At the HSE06 level, rhombohedral Ru<sub>2</sub>Ir<sub>2</sub>CuAl<sub>3</sub> intermetallic in #166 shows a N(E) within ~0.2 eV of E<sub>F</sub> of 0.443 states/eV per atom.

According to LAK, Si on the Al site (2-fold site) in tetragonal RuAl<sub>5</sub> intermetallic in #140 (x_Si = 10%) has a N(E) within ~0.4 eV of E<sub>F</sub> of 0.352 states/eV per atom.

At the PBEsol level, cubic niobium cobalt carbide Nb<sub>3</sub>CoC<sub>4</sub> in #221 shows an E<sub>f</sub> of -0.19 eV atom⁻¹.

According to HSE06, a neutral Hg vacancy (site 1 of 2) in monoclinic cadmium mercury telluride Cd<sub>3</sub>Hg<sub>2</sub>Te<sub>5</sub> in #8 (30-atom host supercell, chemical potentials taken from the elemental phases) (remark: doubtful: it includes the strain energy of another functional's geometry) has an E<sub>f</sub> of 2.68 eV.

At the r2SCAN+D3(BJ) level, hexagonal RhAl<sub>3</sub> intermetallic in #194 shows a mean atomic volume of 15.0 Å^3/atom.

At the optB88-vdW level, the (110) facet of tetragonal CuAsO<sub>4</sub> in #109 (4.5 Å thick layer) shows a valence band maximum below the vacuum level of 8.14 eV.

At the OFR2 level, Bi on the Si site in beta-ZrSi in #63 (sublattice concentration 1/12) (remark: doubtful: it includes the strain energy of another functional's geometry) shows a ΔE<sub>sub</sub> of 2.88 eV.

According to SCAN+rVV10, hexagonal scandium hafnium manganese telluride Sc<sub>3</sub>Hf<sub>3</sub>MnTe<sub>2</sub> in #189 has a total magnetic moment per atom of 0.25 μ_B/atom.